Computed values

* CuPd<sub>3</sub> [I4/mmm, tetragonal], neutral palladium vacancy defect (site 1 of 2), Cu-rich limit, 32-atom supercell: r2SCAN (remark: doubtful: it includes the strain energy of another functional's geometry) ΔE<sub>f</sub> 1.1 eV